First-principles data

Formula; Space group; expt.; Theory; Remark; Result
MnRhSi; Pnma; -; PBE; -; "maximum magnetic moment on an individual atom 3.31 μ_B; magnetic polarization J 0.98 T; magnitude of the spin polarisation P at the Fermi energy 33 %; E(lowest non-FM order) − E(FM) 5 meV per magnetic atom"
ReOCl4; I4; -; r2SCAN+rVV10; -; "maximum magnetic moment on an individual atom 0.29 μ_B; magnetic polarization J 0.00 T; E(lowest non-FM order) − E(FM) -1 meV per magnetic atom"
CaEu2(BO3)2; R-3m; -; r²SCAN; -; "maximum magnetic moment on an individual atom 6.81 μ_B; magnetic polarization J 1.16 T; E(lowest non-FM order) − E(FM) 1 meV per magnetic atom"
RbNiCl3; P63/mmc; ordered moment = 1.3 μB (for Ni, extrapolated to 0 K, neutron diffraction); r²SCAN; -; "maximum magnetic moment on an individual atom 1.59 μ_B; magnetic polarization J 0.00 T; E(lowest non-FM order) − E(FM) -7 meV per magnetic atom"
W2Mn3B5; Amm2; -; r²SCAN; -; "maximum magnetic moment on an individual atom 2.58 μ_B; magnetic polarization J 0.28 T; magnitude of the spin polarisation P at the Fermi energy 17 %; E(lowest non-FM order) − E(FM) -28 meV per magnetic atom"
Li2FeSi5O12; C2; -; r²SCAN; the magnetic order is undecided; "maximum magnetic moment on an individual atom 3.35 μ_B; magnetic polarization J 0.24 T; E(lowest non-FM order) − E(FM) 0.0 meV per magnetic atom"
LiMgScIrO6; R3; -; r²SCAN; -; "maximum magnetic moment on an individual atom 1.10 μ_B; magnetic polarization J 0.00 T; E(lowest non-FM order) − E(FM) -63 meV per magnetic atom"
SrRuOF4; C2/c; -; r²SCAN; -; "maximum magnetic moment on an individual atom 0.78 μ_B; magnetic polarization J 0.00 T; E(lowest non-FM order) − E(FM) -135 meV per magnetic atom"
CaFe2O2Se2; P21/c; -; r²SCAN; -; "maximum magnetic moment on an individual atom 3.29 μ_B; magnetic polarization J 0.00 T; E(lowest non-FM order) − E(FM) -449 meV per magnetic atom"
ScMn4Be8; I4/mmm; -; r²SCAN; -; "maximum magnetic moment on an individual atom 2.56 μ_B; magnetic polarization J 0.00 T; magnitude of the spin polarisation P at the Fermi energy 0.0 %; E(lowest non-FM order) − E(FM) -172 meV per magnetic atom"
RaOs2O6; Fd-3m; -; HSE06; -; "maximum magnetic moment on an individual atom 1.31 μ_B; magnetic polarization J 0.00 T"
Ac2NiTcO6; P21; -; r2SCAN+U; -; "maximum magnetic moment on an individual atom 1.67 μ_B; magnetic polarization J 0.00 T; E(lowest non-FM order) − E(FM) -77 meV per magnetic atom"
CdNiCrO4; Imma; -; r²SCAN; -; "maximum magnetic moment on an individual atom 2.17 μ_B; magnetic polarization J 0.60 T; magnitude of the spin polarisation P at the Fermi energy 100 %; E(lowest non-FM order) − E(FM) 9 meV per magnetic atom"
VI2; Pnma; -; r2SCAN+rVV10; -; "maximum magnetic moment on an individual atom 2.67 μ_B; magnetic polarization J 0.37 T; E(lowest non-FM order) − E(FM) 4.5 meV per magnetic atom"
YMgNi4; F-43m; -; r²SCAN; -; "maximum magnetic moment on an individual atom 0.16 μ_B; magnetic polarization J 0.07 T; magnitude of the spin polarisation P at the Fermi energy 27 %"
Cr3O5; C2/c; -; r²SCAN; -; "maximum magnetic moment on an individual atom 2.22 μ_B; magnetic polarization J 1.19 T; magnitude of the spin polarisation P at the Fermi energy 100 %; E(lowest non-FM order) − E(FM) 5 meV per magnetic atom"
NaCo2(PO4)2; P1; -; r²SCAN; -; "maximum magnetic moment on an individual atom 2.78 μ_B; magnetic polarization J 0.00 T; E(lowest non-FM order) − E(FM) -4 meV per magnetic atom"
Ba4Cu3ReO12; R-3m; -; r²SCAN; the magnetic order is undecided; "maximum magnetic moment on an individual atom 0.71 μ_B; magnetic polarization J 0.09 T"
Ce2NiN2; I4/mmm; -; r²SCAN; -; "maximum magnetic moment on an individual atom 0.07 μ_B; magnetic polarization J 0.02 T; magnitude of the spin polarisation P at the Fermi energy 11 %; E(lowest non-FM order) − E(FM) 0.0 meV per magnetic atom"
CsRhBr3; Pm-3m; -; r²SCAN; -; "maximum magnetic moment on an individual atom 0.92 μ_B; magnetic polarization J 0.08 T; magnitude of the spin polarisation P at the Fermi energy 41 %; E(lowest non-FM order) − E(FM) 17 meV per magnetic atom"
LiMoCl4; P2/c; -; r2SCAN+rVV10; -; "maximum magnetic moment on an individual atom 2.02 μ_B; magnetic polarization J 0.27 T"
MnVO3(PO4); P1; -; r2SCAN+U; -; "maximum magnetic moment on an individual atom 2.53 μ_B; magnetic polarization J 0.00 T; E(lowest non-FM order) − E(FM) -4 meV per magnetic atom"
NaFeAsO4; P1; -; r2SCAN+U; -; "maximum magnetic moment on an individual atom 3.46 μ_B; magnetic polarization J 0.00 T; E(lowest non-FM order) − E(FM) -6 meV per magnetic atom"
RbK2FeO4; Fmm2; -; r²SCAN; -; "maximum magnetic moment on an individual atom 2.05 μ_B; magnetic polarization J 0.00 T; E(lowest non-FM order) − E(FM) -4 meV per magnetic atom"